Calculated properties

clean NiSi(010) surface (indexed in Pnma with b as the shortest axis), surface Si atom (bonded to 4 Ni and Si, and to Cl of the adsorbate; 0.1 Å below the adsorbate-free surface's top heavy atom) beside intact adsorbed SiMeCl3, areal coverage of 0.89 per square nanometer by RPBE ΔSCF on r2SCAN+rVV10 geometries (remark: its lab check passed, but had no case like this; the thin slab distorts; the surface is metastable, as it has a lower form; at best metastable, as a reacted form is lower) -> Si 2p3/2 core-level binding energy relative to E_F (calibrated against one experimental peak) 99.99 eV, Si 2p3/2 chemical shift referenced to the substrate's own Si 2p3/2 line 0.31 eV
wurtzite AlN in P63mc, Al-site vacancy, defect charge 0, electron spin 3/2, point symmetry close to C_3v by HSE06 -> total net spin on aluminum atoms 0.01 electrons, total net spin on nitrogen atoms 2.99 electrons